Calculations on Pb6S3SeTe2 (space group C2/m) (+1% biaxial strain in the (100) plane) with PBE (remark: doubtful) yield a directionally averaged hole effective mass (harmonic mean) of 0.152 m_0.
With r2SCAN, we obtain for Sr2HfPbO6 (space group Fm-3m) (remark: doubtful) a directionally averaged hole effective mass (harmonic mean) of 1.264 m_0.
With PBEsol, we obtain for elpasolite dipotassium sodium hexafluoroaluminate (+1% biaxial strain in the (111) plane) (remark: doubtful) a directionally averaged hole effective mass (harmonic mean) of 3.717 m_0.
With vdW-DF-C09, we obtain for MgCdZnO3 (space group P21) (-3% biaxial strain in the (001) plane) a directionally averaged hole effective mass (harmonic mean) of 0.726 m_0.
With PBEsol+U, we obtain for Pb2SnTiO6 (space group P4/mmm) a directionally averaged hole effective mass (harmonic mean) of 0.472 m_0.
With optB86b-vdW, we obtain for MgCd2SnO4 (space group Amm2) (+2% uniaxial strain along [010]) a directionally averaged hole effective mass (harmonic mean) of 0.709 m_0.
Calculations on Zn6S3SeTe2 (space group P3m1) (-0.8% biaxial strain in the (0001) plane) with PBEsol (remark: doubtful: the gap is so narrow that the bands may be inverted) yield a directionally averaged hole effective mass (harmonic mean) of 0.281 m_0.
With r2SCAN+D3(BJ), we obtain for TiSnS2Se2 (space group P3m1) (on the lattice of HfSnS2Se2) a directionally averaged hole effective mass (harmonic mean) of 0.240 m_0.
With PBE+D3(BJ), we obtain for In3GaTe4 (space group P3m1) (-2% biaxial strain in the (0001) plane) a directionally averaged hole effective mass (harmonic mean) of 0.147 m_0, a strain energy Es of 6.159 meV atom⁻¹ and a ⟨σ∥⟩ (tension positive) of -1.411 GPa.
Calculations on ordered Si0.5Ge0.5 (space group R3m) (+0.5% biaxial strain in the (11-20) plane) with GFN1-xTB (tight binding) (remark: doubtful: the gap is so narrow that the bands may be inverted) yield a directionally averaged hole effective mass (harmonic mean) of 0.166 m_0.
With r2SCAN, we obtain for ordered Mg0.5Zn0.5O (space group C2/m) (-1.5% biaxial strain in the (001) plane) a directionally averaged hole effective mass (harmonic mean) of 1.029 m_0.
With r2SCAN, we obtain for RbI (rubidium iodide) (space group Pm-3m) (on the lattice of CsI) a directionally averaged hole effective mass (harmonic mean) of 1.123 m_0.
With LDA, we obtain for Cd2Zn5S6Se (space group R3m) a directionally averaged hole effective mass (harmonic mean) of 0.384 m_0.
With GLLB-SC, we obtain for α-quartz silica (remark: doubtful) a directionally averaged hole effective mass (harmonic mean) of 3.986 m_0.
Calculations on TiGeSiO6 (space group P2) (-2.4% uniaxial strain along [001]) with mBJ (remark: doubtful) yield a directionally averaged hole effective mass (harmonic mean) of 3.323 m_0.
With PBEsol, we obtain for MgCdZn2S4 (space group Amm2) (+3.6% biaxial strain in the (010) plane, other dimensions held) a directionally averaged hole effective mass (harmonic mean) of 0.400 m_0, a strain energy Es of 24.53 meV atom⁻¹ and a ⟨σ∥⟩ (tension positive) of 4.947 GPa.
With WC, we obtain for YSc2In2N5 (space group R3m) (+3% biaxial strain in the (0001) plane) a directionally averaged hole effective mass (harmonic mean) of 0.600 m_0.
With PBE+D3(BJ), we obtain for CdPtBr6 (space group R-3m) a directionally averaged hole effective mass (harmonic mean) of 2.237 m_0.
Calculations on ordered Al0.5In0.5N (space group Cm) (+0.75% biaxial strain in the (001) plane) with PBEsol yield a directionally averaged hole effective mass (harmonic mean) of 0.377 m_0, a strain energy Es of 1.225 meV atom⁻¹ and a ⟨σ∥⟩ (tension positive) of 2.035 GPa.
Calculations on MgGa2H8 (space group P-3m1) with rev-vdW-DF2 yield a directionally averaged hole effective mass (harmonic mean) of 1.253 m_0.
Calculations on ordered AlP0.4As0.6 (space group R3m) with PBEsol yield a directionally averaged hole effective mass (harmonic mean) of 0.285 m_0, a G_VRH of 41.87 GPa, a Young's modulus (Voigt–Reuss–Hill average) of 106.5 GPa, a second-order elastic constant C11 of 141.9 GPa and a second-order elastic constant C12 of 50.14 GPa.
Calculations on In2Sn2O7 (space group Fd-3m) with GLLB-SC yield a directionally averaged hole effective mass (harmonic mean) of 0.834 m_0.
With r2SCAN, we obtain for Ga3B2N5 (space group I-4m2) a directionally averaged hole effective mass (harmonic mean) of 0.514 m_0.
With r2SCAN, we obtain for defect chalcopyrite cadmium gallium selenide (space group I-4) (+1.5% biaxial strain in the (110) plane) a directionally averaged hole effective mass (harmonic mean) of 0.381 m_0, a strain energy Es of 2.501 meV atom⁻¹ and a ⟨σ∥⟩ (tension positive) of 1.121 GPa.